Simulation summary

When WMoO$_{6}$ (P2$_{1}$, No. 4) (+3% uniaxial strain along [010], other dimensions held) is calculated with DFT-PBEsol (remark: doubtful), the shortest W–neighbor distance in the first coordination shell is 1.773 Å and the maximum distance from W to its first-shell neighbors is 2.159 Å.
We ran MACE-MPA-0 (machine-learned potential) on InLiO (P$\bar{4}$2m, No. 111) and found that its average volume per atom is 16.8 Å^3/atom.
When Ga$_{3}$Se$_{2}$S (Cm, No. 8) is calculated with PET-OMat-S+D3(BJ) (machine-learned potential), the Voigt–Reuss–Hill shear modulus is 20.09 GPa, the Hill-averaged Young's modulus is 49.84 GPa and the VRH Poisson's ratio is 0.240.
We ran MACE-MPA-0 (machine-learned potential) on La2NiAl8 (P4/mmm) and found that its Voigt–Reuss–Hill shear modulus is 50.03 GPa, its Hill-averaged Young's modulus is 120.4 GPa, its elastic stiffness coefficient c$_{11}$ is 144.5 GPa, its elastic stiffness coefficient c$_{12}$ is 34.99 GPa, its elastic stiffness coefficient c$_{13}$ is 35.71 GPa and its elastic stiffness coefficient c$_{33}$ is 110.6 GPa.
When diamond (C) is calculated with GW (G0W0 from PBE), the calculated band gap is 5.56 eV. Measurements on it find a band gap of 5.47 eV (diamond II).
We ran rigid-ion Morse (force field) on ZnSnSi$_{2}$O$_{7}$ (C2, No. 5) (remark: without LO-TO splitting) and found that its maximum zone-center phonon frequency (no LO-TO splitting) is 1004 cm^-1.
We ran DFT (LDA) on NbSiO$_{4}$ (Cmmm, No. 65) and found that its electronic DOS in a window of about ±0.2 eV centered on the Fermi energy is 0.210 states/eV per atom.
When ZrIr (Pm$\bar{3}$m, No. 221) is calculated with SevenNet-0 (machine-learned potential) (remark: doubtful: the cell is unstable against strain in DFT), the elastic stiffness coefficient c$_{11}$ is 169.6 GPa, the elastic stiffness coefficient c$_{12}$ is 191.5 GPa and the elastic stiffness coefficient c$_{44}$ is 33.78 GPa.
When NbP (I41md) (-1.6% uniaxial strain along [110]) is calculated with PET-OMAD-S (machine-learned potential), the average volume per atom is 15.5 Å^3/atom.
We ran PBE+D3 on SnO (Pmn21) (+5.4% shear strain between [001] and [100]) (remark: doubtful: it relaxed to a cell whose proportions differ from the given one's by over 8%) and found that its calculated band gap is 1.40 eV. As measured, unstrained SnO (P4/nmm) has a band gap of 0.7 eV (indirect, approximate).
We ran PET-OMAD-S (machine-learned potential) on Cd$_{3}$Hg$_{3}$S$_{5}$Se (P3m1, No. 156) (-1% biaxial strain in the (0001) plane) and found that its average volume per atom is 25.3 Å^3/atom.
When SiO$_{2}$ (Fddd, No. 70) is calculated with PBE0@PBE, the calculated band gap is 8.31 eV. Measurements on SiO2 (amorphous, fused silica) find a band gap of 9.0 eV (298 K).
We ran MACE-MPA-0 (machine-learned potential) on CdZnSn2Sb4 (I-4) (-3% uniaxial strain along [100], other dimensions held) and found that its elastic strain energy is 4.901 meV per atom and its applied uniaxial stress (σ > 0 for tension) is -1.551 GPa.
We ran r2SCAN+D3(BJ) on AlBNAs (P$\bar{6}$m2, No. 187) (on the lattice of AlBNP) and found that its calculated band gap is 0.72 eV.
We ran DFT-PBEsol on TaSn (P6$_{3}$/mmc, No. 194) and found that its electronic DOS in a window of about ±0.2 eV centered on the Fermi energy is 0.962 states/eV per atom.
We ran DFT-PBEsol on CrFeNi$_{2}$ (Pmmm, No. 47) and found that its electronic DOS in a window of about ±0.4 eV centered on the Fermi energy is 1.103 states/eV per atom and its maximum local spin moment is 2.266 μ_B.
When ZrB$_{12}$ (Fm$\bar{3}$m, No. 225) is calculated with DFT-PBEsol, the cell parameter a is 7.364 Å, the crystal density is 3.675 g/cm3 and the mean nearest-neighbour distance is 1.758 Å. Experimentally, ZrB12 (Fm-3m) has a = 7.408 Å (cubic) and a density of 3.7 g/cm³ (UB12 type, theoretical, from lattice).
We ran DFT-PBE on RuNiSi$_{3}$ (I4mm, No. 107) and found that its crystal density is 6.393 g/cm3, its mean nearest-neighbour distance is 2.382 Å, its cell parameter a is 3.160 Å, its length of lattice vector c is 12.70 Å and its average distance from the Si site to the atoms in its nearest-neighbour shell is 2.687 Å.
When GeSiN$_{2}$O (Cm, No. 8) (-2.4% biaxial strain in the (001) plane) is calculated with SCAN, the average volume per atom is 12.4 Å^3/atom.
We ran DFT-PBEsol on tetragonal PtS (remark: without LO-TO splitting) and found that its maximum zone-center phonon frequency (no LO-TO splitting) is 475 cm^-1.
When BaCaVO$_{4}$ (I4mm, No. 107) (+1.5% biaxial strain in the (100) plane) is calculated with PET-OMat-S (machine-learned potential), the elastic strain energy is 2.872 meV per atom and the avg. in-plane stress (+ = tension) is 2.136 GPa.
When Cd$_{3}$ZnS$_{4}$ (P$\bar{4}$3m, No. 215) is calculated with DFT-r2SCAN, the average volume per atom is 23.7 Å^3/atom.
When GaScO3 (R-3) (+0.75% uniaxial strain along [11-20]) is calculated with DFT (LDA), the calculated minimum direct band gap is 4.276 eV.
We ran DFT-PBEsol on zinc-blende TiC (F-43m) and found that its VRH Poisson's ratio is 0.408, its longitudinal sound velocity v$_{l}$ (polycrystalline) is 7.521 km/s, its transverse sound velocity v$_{t}$ of the polycrystalline aggregate is 2.962 km/s and its Debye temperature derived from elastic moduli is 426.5 K. In the lab, TiC (Fm-3m) shows a longitudinal speed of sound of 10.03 km/s (298 K), a transverse speed of sound of 6.1 km/s (ceramic, 96% dense, pulse-echo ultrasonic) and a Debye temperature of 845 K (calorimetric). In the lab, TiC (face centered cubic, Fm-3m) shows a Poisson's ratio of 0.19.